Calculated properties

Formula	Case	Functional	Remark	Result
amorphous HfO2 with 6.7 OH/nm²	reaction O-H* + HfCp2Cl2 → O-Hf(C5H5)Cl2* + CpH (HfCp2Cl2 = dichlorobis(cyclopentadienyl)hafnium) at a full inhibitor layer of (dimethylamino)trimethylsilane (bound by SiMe3(NMe2) + H* → SiC3H9* + C2H7N; 2.5 per nm²), less one molecule per cell,, 1.19 nm² cell	HSE06-D3(BJ)//r²SCAN+rVV10	not checked against measurements; one patch of a glass that a learned potential made; other bonds change too	reaction energy to the adsorbed products, relative to the separated reactants -0.10 eV; energy of the separated products relative to the separated reactants -0.57 eV
the reaction CH3CH2CH2CH2* → CH3CH2CH2CH* + H* on N/Ti-terminated TiN(100)	-	r²SCAN+rVV10//rev-vdW-DF2	not checked against measurements	ΔEr (each adsorbed species calculated separately) 1.41 eV
amorphous SiO2 with 4.1 OH/nm²	reaction O-H* + MoCp2H2 → O-MoH(C5H5)2* + H2 (MoCp2H2 = bis(cyclopentadienyl)dihydridomolybdenum) at a full inhibitor layer of bis(dimethylamino)dimethylsilane (bound by SiMe2(NMe2)2 + H* → SiC4H12N* + C2H7N; 2.1 per nm²), 1.45 nm² cell	optB88-vdW//r²SCAN+rVV10	not checked against measurements; one patch of a glass that a learned potential made; the separated products may be too high; the slab has a lower form	energy of the separated products relative to the separated reactants 0.19 eV
TaN(10-11) surface reaction Ta(CH3)2Cl* → Ta(CH3)2* + Cl* (ε phase, N-terminated slab)	-	optB88-vdW//rev-vdW-DF2	this method puts whole depositions too far uphill	ΔEr (each adsorbed species calculated separately) -0.40 eV
Cu2O(100) with 5.6×10¹⁴ cm⁻² bridging OH (copper native oxide model)	reaction [C4H9S]* + MoCl5 → Cl* + [C4H9S]MoCl4 at a full inhibitor layer of butanethiol (bound by BuSH + OH* → C4H9S* + H2O; 5.6 per nm²), less one molecule per cell,, 1.43 nm² cell	HSE06-D3(BJ)//r²SCAN+rVV10	not checked against measurements	energy of the separated products relative to the separated reactants 0.15 eV
C2H2_ad → 2 CH_ad on Rh(111)	-	optB88-vdW//rev-vdW-DF2	not checked against measurements	ΔEr (each adsorbed species calculated separately) -0.40 eV
reaction Ru(Cp)* + H* → Ru* + CpH* on Ru(10-15)	-	optB88-vdW//rev-vdW-DF2	this method puts whole depositions too far uphill	ΔEr (each adsorbed species calculated separately) 0.72 eV
reaction ZrCl2* → ZrCl* + Cl* on Si-terminated ZrSi2(021) (axes c < a < b)	-	RPBE//rev-vdW-DF2	this method puts whole depositions too far uphill	ΔEr (each adsorbed species calculated separately) 0.01 eV
surface reaction SiH4(ad) → SiH3(ad) + H(ad) on the Si termination of tetragonal MoSi2(112) in the presence of preadsorbed Si (16.9 atoms per nm²)	1.24 nm² cell	rev-vdW-DF2	not checked against measurements; the surface itself rearranges; the layer rearranges into a lower form than its reference; the layer has a lower arrangement that the search missed	ΔEr (each adsorbed species calculated separately) -1.32 eV
NH2* → NH* + H* on the Al-terminated RuAl(100) surface	-	r²SCAN+rVV10//rev-vdW-DF2	not checked against measurements	ΔEr (each adsorbed species calculated separately) 0.81 eV
the reaction CH2CNCH* → CHCNCH* + H* on Al/Ir-terminated IrAl(110)	-	rev-vdW-DF2	not checked against measurements	ΔEr (each adsorbed species calculated separately) -0.08 eV
decomposition of surface-bound CH3CC to surface-bound CH2CC and hydrogen adatom on Mo(321)	-	RPBE//rev-vdW-DF2	not checked against measurements	ΔEr (each adsorbed species calculated separately) -0.23 eV
otherwise clean Si(001)-2×1	reaction I* + H* → HI(g) (recombinative desorption) at neighbouring atoms of two dimers in one row (Si-I and Si-H), 2.36 nm² cell	r²SCAN+rVV10	not checked against measurements; a bare dimer is flat rather than buckled in some state; the reference surface relaxed to a lower form	energy change of reaction, final state = separated products 2.89 eV
amorphous Al2O3 with 7.2 OH/nm²	reaction O-[C4H12NSi]* + MoCp2H2 → O-MoH(C5H5)2* + [C4H12NSi]H (MoCp2H2 = bis(cyclopentadienyl)dihydridomolybdenum) at a full inhibitor layer of bis(dimethylamino)dimethylsilane (bound by SiMe2(NMe2)2 + H* → SiC4H12N* + C2H7N; 1.8 per nm²), less one molecule per cell,, 1.11 nm² cell	r²SCAN+rVV10	not checked against measurements; one patch of a glass that a learned potential made; the slab has a lower form	reaction energy to the adsorbed products, relative to the separated reactants 1.51 eV; energy of the separated products relative to the separated reactants 1.85 eV
decomposition of surface-bound CHCHCHCHCHO to surface-bound CHCHCCHCHO and hydrogen adatom on Cu(111)	-	rev-vdW-DF2	not checked against measurements	ΔEr (each adsorbed species calculated separately) 0.44 eV
amorphous Si3N4 with surface densities of 4.3 NH2 and 4.3 NH per nm²	reaction N-[C3H7Cl2Si]* + Hf(NMe2)4 → N-Hf(NMe2)3* + [C3H7Cl2Si]NMe2 (Hf(NMe2)4 = tetrakis(dimethylamido)hafnium) at a full inhibitor layer of trichloro(propyl)silane (bound by Si(nPr)Cl3 + H* → SiC3H7Cl2* + HCl; 2.6 per nm²), less one molecule per cell,, 1.16 nm² cell	optB88-vdW//r²SCAN+rVV10	not checked against measurements; its edge-sharing tetrahedra may be unusually reactive; one patch of a glass that a learned potential made; the slab has a lower form	reaction energy to the adsorbed products, relative to the separated reactants -0.64 eV
the reaction Ir(C2H4)2(acac)* + H* → Ir(C2H4)2* + Hacac* on Ir(111)	Hacac: acetylacetone (enol), acac: acetylacetonate	RPBE//rev-vdW-DF2	this method puts whole depositions too far uphill	ΔEr (each adsorbed species calculated separately) -0.61 eV
clean W(110)	reaction Hf(MeCp)2Me(OMe) → C14H19HfO* + H* (by C-H scission; Hf(MeCp)2Me(OMe) = methoxo(methyl)bis(methylcyclopentadienyl)hafnium) at a full inhibitor layer of ethanol (bound by EtOH → C2H5O* + ½ H2; 6.7 per nm²), less one molecule per cell,, 1.48 nm² cell	rev-vdW-DF2//r²SCAN+rVV10	not checked against measurements; a product has no bond to the surface, and might desorb; the reference layer relaxed to a lower form	reaction energy to the adsorbed products, relative to the separated reactants 0.60 eV
bare rutile-phase SnO2(110) slab	ligand transfer O* + SF4 → O-SF3* + F*, which hands F to a top Sn atom (originally bonded to 5 O), 1.29 nm² cell	ωB97M-V//r²SCAN+rVV10	not checked against measurements; sensitive to the slab's thickness	reaction energy with the separated reactants as the zero of energy -2.11 eV
the reaction C2H2* → 2 CH* on Al/Rh-terminated RhAl(110)	-	r²SCAN+rVV10//rev-vdW-DF2	not checked against measurements	ΔEr (each adsorbed species calculated separately) 1.43 eV
CH3F_ad → CH3_ad + F_ad on TiSi2(021) (C49 phase, Si termination, axes b > c > a)	-	r²SCAN+rVV10//rev-vdW-DF2	not checked against measurements	ΔEr (each adsorbed species calculated separately) -2.80 eV
Si28B6P4O75 model of BPSG with three B and two P for every 14 Si	reaction P-O + HF → P-F + H-O of one molecule with one P-O bond, at one 1.57 Å bond picked for a low transition state and for a low product, with the attacked P bonded to 4 O, and the leaving O to 1 P and 1 Si at an angle of 151° to the bond	rev-vdW-DF2 on r²SCAN+rVV10 geometries	the same calculation in r2SCAN+rVV10 missed its lab check on reaction energies; the glass is a bond-switching model	ΔE_rxn (vs. free molecule + empty glass, negative = favourable) -0.57 eV
CH2CO* → CH2* + CO* reaction on silicon-terminated MnP-type RhSi(011) (axes b < a < c)	-	RPBE//rev-vdW-DF2	not checked against measurements	ΔEr (each adsorbed species calculated separately) 0.16 eV
dissociation of adsorbed Al(CH3CH(CH2)CH3)F2 into adsorbed AlF2 and adsorbed CH3CH(CH2)CH3 on Al/Co-terminated CoAl(110)	-	optB88-vdW//rev-vdW-DF2	this method puts whole depositions too far uphill	ΔEr (each adsorbed species calculated separately) 0.02 eV
reaction SiOC(CH3)(CHC(CH3)(O))* → acac* + Si* on Si-terminated CoSi2(111)	acac: acetylacetonate	rev-vdW-DF2	not checked against measurements	ΔEr (each adsorbed species calculated separately) 0.23 eV
decomposition of the WCl adsorbate to W and Cl adatoms on silicon-terminated tetragonal WSi2(112)	-	optB88-vdW//rev-vdW-DF2	this method puts whole depositions too far uphill	ΔEr (each adsorbed species calculated separately) 0.95 eV
H loss from cyclo[C(CHCH3)CHCHCHCH]* to the surface, giving cyclo[C(CHCH2)CHCHCHCH]* + H*, on Ni(111)	-	optB88-vdW//rev-vdW-DF2	not checked against measurements	ΔEr (each adsorbed species calculated separately) -0.06 eV